1. TaH [P3121]: PBEsol net spin moment 0.0 μ_B/atom
2. cubic Ba$_2$InSbO$_6$ [Fm$\bar{3}$m]: r2SCAN effective hole mass m$_h$* along the direction of largest mass 2.07 mₑ, VB1–VB2 splitting at the VBM 0.00 eV, closest approach in energy of the next band to the lowest conduction band in the vicinity of the CBM 3.80 eV, minimum splitting between the top two valence bands near the VBM 0.00 eV, absolute CBM offset between spin channels 0.00 eV, absolute VBM offset between spin channels 0.00 eV
3. wurtzite lithium fluoride: PBEsol maximum longitudinal piezoelectric stress coefficient 0.95 C m⁻², maximum longitudinal piezoelectric strain coefficient 31.2 pC/N, largest g$_{33}$ over all crystal orientations 369.5 mV m/N, max. piezoelectric shear coefficient d$_{shear}$ 36.3 pC/N, d$_h$ 4.9 pC/N, maximum electromechanical coupling coefficient k_t² 23.7 %
4. Sm2O2Te [I4/mmm]: r2SCAN formation energy -3.2 eV/atom
5. orthorhombic beryllium silicon nitride [Pna2$_1$]: r2SCAN high-frequency dielectric constant ε$_∞$ (r2SCAN) 4.27
6. MgZnTe2 [F-43m]: HSE06 calculated E$_g$ (direct) 2.28 eV
7. tetragonal K$_2$PtBr$_4$ (potassium tetrabromoplatinate) [P4/mmm]: HSE06 calculated band gap 2.7 eV
8. rhombohedral BeWN$_2$ [R3m]: r²SCAN, averaged at 300 K average effective mass of holes 0.44 mₑ